DFT results

r2SCAN run on TiC in #225, interstitial N (N_i) diffusion, in its equilibrium configuration N kicks out a host C atom and occupies its site (remark: not checked against measurements; the lowest interstitial has a host atom off its site, which may take a high barrier to reach; in the undisturbed crystal it would dissolve less, bind to vacancies much more strongly and perhaps move faster) finished: classical energy barrier to three-dimensional migration (no ZPE) = 3.04 eV, migration energy for three-dimensional diffusion including zero-point energy = 3.02 eV